Formula; Symmetry; Method; Remark; Result
AlMoYC; C2/m, #12; r²SCAN; -; ΔH_f -0.42 eV atom⁻¹
Sc2MoN4; P63/mmc; r²SCAN; -; ΔH_f -1.11 eV atom⁻¹
CoSe2; Pnma, #62; r²SCAN; the magnetic order is undecided; "max. atomic moment 0.43 Bohr magnetons; spontaneous magnetization 0.04 T; magnitude of the spin polarisation of the Fermi-level density of states 62 %; E(lowest non-FM order) − E(FM) 2.1 meV per magnetic atom"
FeCoSr4N4; P4/mmm, #123; r²SCAN; -; volume 18.5 Å3/atom